DFT results

HfGa2-type TiAl2
functional: hybrid DFT (HSE06)
calculated E_g: 0.0 eV